Computed values

formula; case; functional; nearest-neighbor Re–N distance (3 N atoms) [Å]; Re–N stretching force constant for the 3 nearest N neighbors [eV/Å²]; Re–N distance (4th nearest N atom) [Å]; spring constant along the line from rhenium to the 4th closest nitrogen atom [eV/Å²]
AlN; substitutional rhenium impurity at the aluminum site, electrically neutral; r2SCAN; 2.00; 16.5; 2.24; 5.6